Relaxed structures from a DFT study of the Zn vacancy at the perfect basal screw dislocation in ZnO (P63mc)

They can include metastable forms and reference structures, such as a clean host or a free molecule. Learned potentials proposed many of the starting structures, and made any amorphous part.

The defect in the dipole's cell (O288Zn287, net moment 2 μB), relaxed in r2SCAN:
575
Lattice="16.8602 -15.5683 1.6174 16.7856 15.5684 -1.618 0 0 12.941" pbc="T T T"
O 23.579 7.428 -0.701
Zn 10.483 8.072 -0.64
O 12.352 7.465 -0.463
Zn 21.726 8.08 -0.503
O 21.72 10.063 -0.479
Zn 12.352 10.68 -0.466
O 21.717 4.88 -0.405
Zn 12.358 5.49 -0.397
O 17.964 7.483 -0.397
Zn 16.095 8.1 -0.384
O 16.094 10.077 -0.381
Zn 17.964 10.696 -0.384
O 16.101 4.885 -0.31
Zn 17.971 5.507 -0.316
O 17.958 12.672 -0.3
Zn 16.088 13.291 -0.284
O 12.338 2.274 -0.191
O 17.965 2.296 -0.155
Zn 21.718 2.903 -0.247
Zn 16.1 2.912 -0.141
O 16.151 -0.298 0.12
Zn 18.021 0.331 0.111
O 21.779 -0.301 0.163
Zn 12.386 0.313 0.186
O 3.931 2.281 0.211
Zn 30.108 2.915 0.186
Zn 16.146 -2.271 0.288
Zn 23.632 0.326 0.26
O 12.392 -2.91 0.374
Zn 21.769 -2.275 0.395
O 10.542 -0.307 0.407
O 26.35 2.236 0.404
Zn 7.71 2.859 0.464
Zn 10.534 -2.273 0.573
O 7.71 4.836 0.597
Zn 26.373 5.47 0.603
O 10.53 -5.51 0.666
Zn 23.621 -4.874 0.677
O 23.617 -2.904 0.655
Zn 24.514 8.079 0.912
O 27.353 -5.521 0.97
Zn 6.794 -4.869 0.952
O 6.786 -2.888 1.003
O 24.54 4.832 0.998
Zn 9.546 5.466 1.013
O 9.543 7.445 0.98
Zn 27.36 -2.288 1.079
Zn 24.55 2.847 1.104
O 20.771 7.485 1.115
Zn 20.775 10.689 1.137
Zn 4.924 -2.28 1.221
O 13.298 4.874 1.222
Zn 20.777 5.508 1.204
O 15.157 7.479 1.234
Zn 13.287 8.091 1.156
Zn 18.905 8.102 1.22
O 13.29 10.066 1.155
O 18.903 10.08 1.234
Zn 15.155 10.694 1.238
O 29.223 -2.917 1.26
O 27.423 -0.329 1.311
Zn 6.779 0.345 1.29
O 9.486 2.24 1.253
O 18.907 4.893 1.305
Zn 15.163 5.504 1.307
O 15.154 12.668 1.334
Zn 18.898 13.291 1.321
O 4.935 -0.306 1.435
O 20.759 2.288 1.375
Zn 13.286 2.905 1.429
O 32.96 -0.304 1.504
Zn 1.183 0.32 1.501
Zn 29.248 0.324 1.466
O 15.153 2.288 1.475
Zn 18.904 2.92 1.463
O 18.963 -0.294 1.731
Zn 15.199 0.319 1.732
O 15.191 -13.279 1.751
Zn 18.934 -12.653 1.755
O 13.338 -0.308 1.807
Zn 20.833 0.34 1.767
O 29.188 2.283 1.818
Zn 4.876 2.913 1.832
O 18.947 -10.68 1.921
Zn 15.205 -10.06 1.921
O 15.204 -2.894 1.906
Zn 18.954 -2.266 1.914
O 13.341 -10.685 2.011
Zn 20.813 -10.058 2.008
O 15.203 -8.085 1.998
Zn 18.948 -7.459 2.008
O 18.952 -5.483 2
Zn 15.205 -4.87 1.998
O 20.819 -2.888 2.019
Zn 13.333 -2.28 1.987
Zn 9.549 0.327 2.015
Zn 27.329 2.902 1.998
O 20.813 -8.085 2.112
Zn 13.332 -7.472 2.077
O 13.34 -5.496 2.092
Zn 20.822 -4.865 2.093
O 24.633 -0.278 2.051
O 6.706 2.245 2.055
O 9.575 -2.896 2.194
O 27.338 4.867 2.222
Zn 6.76 5.475 2.219
O 9.585 -8.116 2.261
Zn 24.55 -7.486 2.313
O 24.556 -5.509 2.3
Zn 9.587 -4.875 2.279
Zn 24.568 -2.236 2.258
O 23.575 7.461 2.533
O 7.734 -5.506 2.568
Zn 26.407 -4.876 2.583
Zn 7.743 -2.257 2.626
O 10.501 4.852 2.631
Zn 23.583 5.477 2.598
Zn 10.478 8.086 2.596
O 26.398 -2.903 2.688
Zn 21.718 8.096 2.734
O 3.978 -2.899 2.835
O 23.533 2.259 2.752
O 21.714 4.895 2.827
Zn 12.355 5.496 2.839
O 12.345 7.471 2.774
O 17.961 7.489 2.837
O 21.718 10.077 2.756
Zn 12.344 10.69 2.77
Zn 30.144 -2.279 2.885
O 7.793 -0.284 2.863
Zn 26.368 0.329 2.892
Zn 10.48 2.89 2.873
O 16.098 4.887 2.926
Zn 17.965 5.513 2.918
Zn 16.092 8.104 2.853
O 16.092 10.08 2.858
Zn 17.963 10.699 2.852
O 17.954 12.675 2.937
O 12.337 2.275 3.044
Zn 21.707 2.92 2.99
Zn 16.083 13.292 2.958
O 2.121 -0.304 3.119
O 30.171 -0.311 3.087
Zn 3.986 0.33 3.061
Zn 32.029 0.32 3.13
O 17.956 2.294 3.077
Zn 16.091 2.914 3.094
Zn 18.009 0.329 3.337
O 17.998 -13.282 3.372
Zn 16.134 -12.654 3.367
O 16.142 -0.299 3.352
O 21.759 -0.291 3.403
Zn 12.384 0.314 3.42
O 3.93 2.281 3.446
Zn 30.128 2.916 3.433
O 16.145 -10.682 3.538
Zn 18.012 -10.056 3.538
O 18.011 -2.888 3.532
Zn 16.14 -2.272 3.524
O 21.752 -10.684 3.625
Zn 12.405 -10.064 3.631
O 18.01 -8.081 3.626
Zn 16.141 -7.462 3.615
O 16.146 -5.486 3.618
Zn 18.015 -4.864 3.618
O 12.394 -2.905 3.608
Zn 21.757 -2.262 3.638
O 10.54 -0.307 3.641
Zn 23.6 0.37 3.582
O 26.328 2.255 3.604
O 12.395 -8.088 3.699
Zn 21.757 -7.466 3.728
O 21.759 -5.488 3.714
Zn 12.396 -4.88 3.708
Zn 7.711 2.86 3.699
Zn 10.534 -2.272 3.806
O 7.712 4.836 3.83
Zn 26.379 5.492 3.833
O 23.612 -8.113 3.933
Zn 10.527 -7.475 3.874
O 10.533 -5.496 3.9
Zn 23.62 -4.851 3.912
O 23.614 -2.875 3.886
Zn 24.518 8.1 4.148
O 27.342 -5.504 4.206
Zn 6.795 -4.863 4.185
O 6.787 -2.882 4.237
O 24.54 4.866 4.222
Zn 9.544 5.477 4.247
O 9.539 7.457 4.215
Zn 27.338 -2.261 4.312
Zn 24.544 2.889 4.325
Zn 20.767 5.516 4.439
O 20.767 7.492 4.35
Zn 13.282 8.099 4.392
O 13.281 10.075 4.391
Zn 20.774 10.696 4.374
O 29.199 -2.905 4.496
Zn 4.924 -2.279 4.454
O 27.355 -0.299 4.508
Zn 6.781 0.344 4.524
O 9.486 2.238 4.489
O 13.295 4.877 4.457
O 18.9 4.898 4.538
Zn 15.159 5.508 4.542
O 15.151 7.483 4.469
Zn 18.9 8.107 4.456
O 18.903 10.084 4.469
Zn 15.148 10.698 4.475
O 20.745 2.298 4.605
O 15.135 12.674 4.571
Zn 18.899 13.292 4.555
O 4.936 -0.304 4.669
Zn 1.178 0.319 4.741
Zn 29.199 0.32 4.693
O 15.147 2.289 4.71
Zn 13.281 2.909 4.665
Zn 18.891 2.924 4.697
O 32.955 -0.304 4.753
O 15.205 -13.281 4.99
Zn 18.932 -12.654 4.992
O 13.332 -0.307 5.043
O 18.943 -0.295 4.959
Zn 15.191 0.321 4.964
Zn 20.805 0.351 5.005
O 29.176 2.283 5.045
O 15.201 -2.895 5.143
Zn 4.876 2.911 5.066
O 13.35 -10.684 5.248
O 18.946 -10.681 5.156
Zn 15.214 -10.059 5.159
Zn 20.813 -10.057 5.243
O 15.206 -8.084 5.234
Zn 18.947 -7.46 5.244
O 18.953 -5.484 5.237
Zn 15.206 -4.87 5.235
Zn 13.331 -2.278 5.224
Zn 18.947 -2.266 5.152
Zn 27.322 2.907 5.209
O 20.812 -8.083 5.346
Zn 13.337 -7.468 5.316
O 13.34 -5.493 5.328
Zn 20.822 -4.861 5.333
O 20.813 -2.885 5.256
O 24.596 -0.26 5.255
Zn 9.551 0.324 5.252
O 6.707 2.244 5.289
O 9.577 -2.888 5.43
O 27.341 4.872 5.445
O 9.588 -8.097 5.494
Zn 24.546 -7.467 5.55
O 24.547 -5.487 5.538
Zn 9.591 -4.866 5.516
Zn 24.548 -2.221 5.508
Zn 6.76 5.473 5.451
O 7.736 -5.488 5.804
Zn 26.4 -4.856 5.819
Zn 23.572 5.508 5.82
O 23.571 7.486 5.763
Zn 10.474 8.101 5.832
O 26.382 -2.883 5.923
Zn 7.742 -2.258 5.863
O 23.524 2.278 5.944
O 10.501 4.852 5.863
O 12.339 7.476 6.009
Zn 21.711 8.104 5.971
O 21.715 10.083 5.993
Zn 12.334 10.696 6.007
O 3.98 -2.894 6.07
Zn 30.123 -2.273 6.123
O 7.793 -0.283 6.099
Zn 26.341 0.336 6.132
Zn 10.481 2.89 6.107
O 21.711 4.903 6.057
Zn 12.353 5.5 6.074
O 17.96 7.49 6.074
Zn 16.091 8.104 6.087
O 16.093 10.081 6.089
Zn 17.963 10.698 6.088
Zn 21.698 2.927 6.221
O 16.095 4.889 6.16
Zn 17.963 5.514 6.156
O 17.955 12.675 6.171
Zn 16.086 13.293 6.186
O 30.128 -0.303 6.322
Zn 3.99 0.329 6.296
O 12.337 2.275 6.282
O 17.945 2.298 6.31
Zn 16.082 2.917 6.33
O 2.125 -0.303 6.353
Zn 31.996 0.316 6.366
O 17.998 -13.282 6.611
Zn 16.133 -12.657 6.613
O 16.127 -0.301 6.585
O 21.75 -0.283 6.619
Zn 17.99 0.332 6.565
Zn 12.387 0.313 6.66
O 3.932 2.28 6.682
Zn 30.103 2.907 6.672
O 16.143 -10.684 6.78
Zn 18.01 -10.059 6.775
O 12.395 -2.904 6.846
O 18.006 -2.891 6.769
Zn 16.138 -2.273 6.761
Zn 23.573 0.418 6.827
O 26.329 2.27 6.812
O 21.752 -10.685 6.859
Zn 12.41 -10.063 6.865
O 12.397 -8.088 6.934
O 18.008 -8.085 6.861
Zn 16.14 -7.463 6.854
O 16.144 -5.488 6.855
O 21.768 -5.491 6.946
Zn 12.399 -4.878 6.946
Zn 18.014 -4.865 6.855
Zn 21.747 -2.251 6.88
O 10.543 -0.307 6.88
Zn 7.711 2.856 6.933
Zn 21.76 -7.467 6.961
Zn 10.534 -2.274 7.046
Zn 10.531 -7.468 7.111
O 10.534 -5.49 7.137
O 23.611 -2.845 7.145
O 7.711 4.833 7.064
Zn 26.401 5.5 7.066
O 23.612 -8.118 7.164
Zn 23.619 -4.823 7.156
O 27.331 -5.488 7.443
Zn 6.796 -4.867 7.427
O 24.55 4.924 7.428
O 9.538 7.449 7.444
Zn 24.514 8.075 7.397
O 6.788 -2.884 7.475
Zn 24.57 2.954 7.485
Zn 9.544 5.47 7.479
Zn 27.31 -2.246 7.559
O 20.768 7.485 7.586
Zn 13.285 8.098 7.624
O 13.287 10.074 7.616
Zn 20.774 10.693 7.615
O 29.173 -2.897 7.736
Zn 4.925 -2.281 7.692
O 9.486 2.238 7.724
O 13.297 4.876 7.69
Zn 20.772 5.508 7.68
O 15.153 7.482 7.705
Zn 18.902 8.103 7.694
O 18.903 10.08 7.704
Zn 15.153 10.696 7.709
O 27.307 -0.289 7.758
Zn 6.782 0.343 7.76
O 20.731 2.285 7.821
O 18.9 4.894 7.772
Zn 15.161 5.506 7.781
O 15.145 12.671 7.801
Zn 18.899 13.292 7.79
O 4.938 -0.305 7.906
Zn 29.153 0.315 7.94
Zn 13.285 2.907 7.901
Zn 18.886 2.919 7.931
O 32.956 -0.303 7.973
Zn 1.178 0.32 7.971
O 15.151 2.288 7.952
O 15.186 -13.283 8.226
Zn 18.934 -12.654 8.229
O 18.915 -0.299 8.177
Zn 15.2 0.319 8.21
Zn 20.796 0.336 8.234
O 13.338 -0.307 8.282
O 29.151 2.277 8.286
Zn 4.877 2.91 8.302
O 18.946 -10.682 8.393
Zn 15.203 -10.062 8.397
O 15.203 -2.895 8.383
Zn 18.959 -2.266 8.384
O 24.624 -0.212 8.394
O 13.339 -10.691 8.489
Zn 20.813 -10.06 8.477
O 15.202 -8.087 8.472
Zn 18.946 -7.466 8.479
O 18.947 -5.493 8.473
Zn 15.205 -4.871 8.472
O 20.808 -2.918 8.48
Zn 13.332 -2.278 8.463
Zn 9.551 0.325 8.488
O 6.708 2.243 8.525
Zn 27.282 2.867 8.47
O 20.812 -8.087 8.578
Zn 13.332 -7.473 8.557
O 13.339 -5.497 8.567
Zn 20.82 -4.879 8.564
O 9.594 -8.091 8.729
O 9.575 -2.897 8.668
O 27.32 4.842 8.689
Zn 6.761 5.468 8.685
Zn 24.547 -7.477 8.779
O 24.546 -5.5 8.764
Zn 9.587 -4.877 8.757
Zn 24.491 -2.115 8.794
O 7.733 -5.506 9.044
O 23.549 2.416 9.037
O 23.572 7.433 9.009
Zn 26.382 -4.832 9.054
Zn 7.744 -2.259 9.1
O 10.502 4.851 9.097
Zn 23.584 5.434 9.085
Zn 10.479 8.088 9.055
O 26.335 -2.854 9.169
O 12.345 7.471 9.241
Zn 21.722 8.085 9.206
O 21.718 10.067 9.228
Zn 12.343 10.69 9.236
O 3.98 -2.896 9.307
Zn 30.137 -2.274 9.347
O 7.794 -0.285 9.336
Zn 10.482 2.889 9.342
O 21.702 4.87 9.291
Zn 12.355 5.496 9.308
O 17.963 7.484 9.31
Zn 16.095 8.102 9.323
O 16.094 10.078 9.324
Zn 17.965 10.696 9.324
Zn 21.721 2.87 9.431
O 16.101 4.883 9.396
Zn 17.97 5.508 9.395
O 17.958 12.673 9.405
Zn 16.088 13.292 9.419
O 30.154 -0.305 9.527
Zn 3.989 0.329 9.53
Zn 26.202 0.334 9.451
O 12.338 2.274 9.517
O 2.124 -0.303 9.585
Zn 32.014 0.321 9.59
O 17.962 2.288 9.555
Zn 16.098 2.909 9.569
O 17.993 -13.282 9.845
Zn 16.128 -12.657 9.842
O 21.586 -0.359 9.817
O 16.149 -0.298 9.828
Zn 18.025 0.318 9.82
Zn 12.387 0.313 9.895
O 3.931 2.28 9.917
Zn 30.099 2.911 9.899
O 16.142 -10.686 10.013
Zn 18.008 -10.06 10.01
O 18.016 -2.884 10.009
Zn 16.145 -2.272 9.997
O 21.751 -10.686 10.095
Zn 12.386 -10.078 10.106
O 18.008 -8.087 10.098
Zn 16.141 -7.463 10.088
O 16.147 -5.487 10.09
Zn 18.016 -4.859 10.089
O 12.393 -2.908 10.082
Zn 21.762 -2.235 10.102
O 10.543 -0.309 10.115
O 26.297 2.24 10.089
O 12.389 -8.1 10.171
Zn 21.757 -7.478 10.197
O 21.76 -5.503 10.185
Zn 12.393 -4.883 10.182
Zn 7.712 2.857 10.168
Zn 10.533 -2.275 10.281
O 7.712 4.835 10.3
Zn 26.339 5.434 10.308
O 23.613 -8.122 10.397
Zn 10.522 -7.486 10.362
O 10.531 -5.505 10.378
Zn 23.615 -4.857 10.38
O 23.603 -2.885 10.366
O 27.343 -5.502 10.649
Zn 24.512 8.071 10.624
Zn 6.795 -4.869 10.661
O 6.787 -2.888 10.711
Zn 24.441 2.697 10.739
O 24.52 4.767 10.696
Zn 9.547 5.47 10.714
O 9.545 7.45 10.678
Zn 27.342 -2.254 10.781
O 20.772 7.472 10.821
O 13.288 10.067 10.85
Zn 20.776 10.688 10.847
Zn 4.925 -2.281 10.928
O 27.39 -0.299 10.943
O 13.299 4.873 10.924
Zn 20.781 5.492 10.913
O 15.156 7.478 10.939
Zn 13.287 8.092 10.859
Zn 18.909 8.097 10.928
O 18.905 10.076 10.94
Zn 15.154 10.695 10.943
O 29.203 -2.906 10.96
Zn 6.781 0.344 10.995
O 9.487 2.238 10.958
O 18.907 4.886 11.01
Zn 15.164 5.502 11.013
O 15.151 12.67 11.035
Zn 18.9 13.29 11.025
O 4.937 -0.306 11.141
Zn 29.216 0.33 11.148
O 20.777 2.295 11.068
Zn 13.288 2.905 11.135
O 32.959 -0.303 11.204
Zn 1.182 0.32 11.206
O 15.153 2.287 11.185
Zn 18.917 2.909 11.166
O 18.967 -0.282 11.447
Zn 15.203 0.318 11.442
Zn 20.879 0.331 11.442
O 15.183 -13.28 11.459
Zn 18.933 -12.655 11.462
O 13.341 -0.308 11.516
O 29.153 2.287 11.519
Zn 4.877 2.91 11.537
O 18.946 -10.683 11.628
Zn 15.202 -10.062 11.629
O 15.204 -2.895 11.616
Zn 18.967 -2.253 11.62
O 13.338 -10.69 11.721
Zn 20.812 -10.063 11.713
O 15.203 -8.087 11.705
Zn 18.947 -7.463 11.713
O 18.951 -5.488 11.706
Zn 15.204 -4.871 11.706
O 20.821 -2.901 11.727
Zn 13.333 -2.28 11.696
Zn 9.55 0.325 11.721
Zn 27.273 2.884 11.698
O 20.811 -8.09 11.816
Zn 13.332 -7.476 11.787
O 13.34 -5.499 11.8
Zn 20.821 -4.871 11.797
O 6.707 2.244 11.76
O 9.574 -2.897 11.902
O 24.83 -0.372 11.903
O 27.322 4.851 11.926
Zn 6.761 5.469 11.922
O 9.578 -8.141 11.966
Zn 24.549 -7.489 12.013
O 24.556 -5.51 11.997
Zn 9.584 -4.875 11.99
Zn 24.597 -2.265 11.982
O 7.733 -5.513 12.277
Zn 26.416 -4.901 12.289
Zn 7.742 -2.257 12.334
O 10.502 4.851 12.334
Zn 23.598 5.433 12.298
O 26.438 -2.941 12.396
O 3.981 -2.901 12.542
O 23.542 2.232 12.463
Zn 30.142 -2.276 12.581
O 7.792 -0.284 12.57
Zn 10.482 2.889 12.577
Zn 26.457 0.297 12.657
O 2.124 -0.304 12.821
O 30.162 -0.304 12.765
Zn 3.989 0.33 12.766
Zn 32.024 0.321 12.826
O 17.994 -13.282 13.079
Zn 16.13 -12.655 13.073
O 16.143 -10.683 13.246
Zn 18.009 -10.057 13.244
O 18.017 -2.885 13.236
O 21.752 -10.686 13.331
Zn 12.386 -10.075 13.335
O 18.009 -8.083 13.333
Zn 16.141 -7.462 13.321
O 16.148 -5.486 13.324
Zn 18.016 -4.861 13.321
O 12.389 -8.097 13.404
Zn 21.757 -7.475 13.433
O 21.758 -5.499 13.419
Zn 12.391 -4.885 13.414
O 23.613 -8.119 13.635
Zn 10.518 -7.493 13.579
